tantalum oxide (Ta2O5) (space group No. 55), Cl at the O position (site 1 of 3), 1 of 20 replaced by MACE-MPA-0 (machine-learned potential) (remark: doubtful: it relaxed to a cell whose proportions differ from the given one's by over 8%) => substitution energy 2.1 eV
Al2Ga2P3Sb (space group No. 160), As at the Sb position, 1 of 4 replaced by GGA-PBE (remark: doubtful: it includes the strain energy of another functional's geometry) => substitution energy -1.0 eV
alpha-O4SiTh, La at the Th position, 1 of 8 replaced by GGA-PBEsol => substitution energy 3.6 eV
tetragonal AsMn2, Bi at the As position, 1 of 8 replaced by GGA-PBE => substitution energy 2.1 eV
MoO2S2W (space group No. 187), F at the S position, 1 of 8 replaced by PBE+D3(BJ) => substitution energy -0.7 eV
cubic SrTiO3 (space group Pm-3m), In substituting for Ti, 1 in 8 by SevenNet-l3i5 (machine-learned potential) => substitution energy 6.7 eV
GeN4Si2 (space group No. 122), vanadium at the Ge position, 1 of 4 replaced by GGA-PBE => substitution energy -0.7 eV
sodium tin arsenide (NaSn2As2) (space group No. 166), Pb at the As position, 1 of 14 replaced by GGA-PBEsol (remark: doubtful: it includes the strain energy of another functional's geometry) => substitution energy 1.0 eV
Cd3Mg3SSe5 (space group No. 156), Cl at the Se position (site 2 of 5), 1 of 20 replaced by RPBE (remark: doubtful: it includes the strain energy of another functional's geometry) => substitution energy 0.5 eV
RuCuAl4 (space group I422), Co substituting for Ru, 1 in 4 by GGA-PBEsol => substitution energy 0.2 eV
KNaTa2O6 (space group P4/mmm), Nb substituting for Ta, 1 in 6 by GGA-PBE => substitution energy 0.6 eV
intermetallic Co2Al5 (space group No. 194), Zn at the Al position (next to 10 Al and 3 Co), 1 of 20 replaced by LDA (remark: doubtful: it includes the strain energy of another functional's geometry) => substitution energy 0.6 eV
AlAsGa2P2 (space group No. 156), Se at the As position, 1 of 4 replaced by PBEsol+D3 (remark: doubtful: it includes the strain energy of another functional's geometry) => substitution energy 0.3 eV
L12 NbZn3 (space group No. 221), Cd at the Zn position, 1 of 24 replaced by PET-OMAD-S (machine-learned potential) => substitution energy 0.6 eV
ZrCd2 (space group Fd-3m), Au substituting for Cd, 1 in 16 by LDA (remark: doubtful: it includes the strain energy of another functional's geometry) => substitution energy -0.4 eV
copper selenide (Cu3Se2) (space group No. 35), P at the Se position (8-fold site), 1 of 12 replaced by PET-OMAD-S (machine-learned potential) => substitution energy 0.3 eV
chromium titanium nitride (CrTiN2) (space group No. 123), Mn at the Cr position, 1 of 8 replaced by GGA-PBEsol => substitution energy 0.3 eV
PbB2GeO6 (space group R-3), Bi substituting for Pb, 1 in 4 by GGA-PBE => substitution energy 2.4 eV
intermetallic Pd5Ni (space group No. 164), Li at the Pd position (site 1 of 3), 1 of 20 replaced by GGA-PBE => substitution energy -1.2 eV
gallium aluminum antimonide (GaAl2Sb3) (space group No. 119), Ge at the Sb position (next to 4 Al), 1 of 15 replaced by SevenNet-0+D3(BJ) (machine-learned potential) => substitution energy 0.3 eV
SnGe3 (space group P3m1), Ga substituting for Ge (next to 4 Ge), 1 in 27 by PET-OMAD-S (machine-learned potential) => substitution energy -0.1 eV
rock-salt LiCl (space group Fm-3m), Ag substituting for Li, 1 in 27 by GGA-PBEsol => substitution energy 3.1 eV
4H-SiC (space group P63mc), Al substituting for Si (site 1 of 2), 1 in 16 by r²SCAN+D3(BJ) (remark: doubtful: it includes the strain energy of another functional's geometry) => substitution energy 1.8 eV
WSeTe (space group P-6m2), Cr substituting for W (next to 6 Se), 1 in 8 by rev-vdW-DF2 (remark: doubtful) => substitution energy 0.4 eV